DFT results

[r2SCAN] TaNb5C4 (tantalum niobium carbide) (C2/m), dilute B impurity: C-site substitutional solution enthalpy of B = -0.85 eV, enthalpy of solution of B substituting for C at the solubility limit = 0.56 eV, misfit volume of substitutional boron on the carbon sublattice = 2.1 Å³